Computed values

Hf3Ge2 (P4/mbm), Ta substituting for Hf (6-fold site), 16.7% Ta
functional: PBEsol+SOC
average DOS within approximately ±0.4 eV of the Fermi level: 0.604 states/eV per atom

Y2BiO2 (No. 139), point defect Re_Y, 1/10 substitution
functional: mBEEF
average DOS within approximately ±0.4 eV of the Fermi level: 0.218 states/eV per atom
DOS spin polarization near EF: -23.08 %
M_tot per cell: 1.008 μB
maximum site-projected spin moment: 0.881 μB

ThSi2-type YSi2, point defect Sr_Y, 1/10 substitution
functional: HSE06 hybrid DFT
average DOS within approximately ±0.4 eV of the Fermi level: 0.359 states/eV per atom

WMoRh2Co4 (Amm2), Fe substituting for Mo, 1 in 4
functional: HSE06 hybrid DFT
average DOS within approximately ±0.4 eV of the Fermi level: 0.406 states/eV per atom
DOS spin polarization near EF: 0.47 %
M_tot per cell: 24.3 μB
maximum site-projected spin moment: 3.453 μB

Nb2WMo2S10 (No. 8)
functional: vdW-DF2
average DOS within approximately ±0.4 eV of the Fermi level: 0.408 states/eV per atom

ZrPd6Bi (P4/mmm), Pb substituting for Bi, 1 in 4
functional: DFT (PBEsol)
average DOS within approximately ±0.4 eV of the Fermi level: 0.369 states/eV per atom

TaPd9Ga2 (No. 123)
functional: DFT (PBEsol)
average DOS within approximately ±0.4 eV of the Fermi level: 0.491 states/eV per atom

Y2Ir3Zn (No. 166), point defect Rh_Ir, 1/12 substitution
functional: DFT (PBEsol)
average DOS within approximately ±0.4 eV of the Fermi level: 0.721 states/eV per atom